Ge2Si3C2 in R3m, 2 GPa / MACE-MPA-0 (machine-learned potential) (remark: without LO-TO splitting) / highest-frequency Γ mode without LO–TO splitting 692 1/cm
Sr2NbSnO6 in I4/m / r2SCAN+rVV10 / D(E) averaged from about 0.2 eV below to about 0.2 eV above EF 0.700 states/eV per atom